ordered Cd2Sn0.5Si0.5O4 (space group P2/m, #10)
functional: PBE
V/N: 12.4 Å^3/atom